DFT results

Calculations on a Ga atom (bonded to 4 O; 3.32 Å from the defect) at an O vacancy holding two H (charge 0; as two H on metals; the missing O was bonded to 2 In and 1 Zn; nearest metals In at 2.0 Å, In at 2.4 Å, Zn at 3.2 Å, Ga at 3.3 Å and Ga at 3.6 Å) in InGaZnO₄ in the amorphous state with DFT-r2SCAN (remark: not checked against measurements; a learned potential made the glass; with the core hole its sign may differ) yield an initial-state chemical shift of the Ga 1s binding energy from its mean in the defect-free film of -0.33 eV and a Ga 1s binding energy shift in the initial-state approximation, relative to the same atom without the defect of -0.06 eV.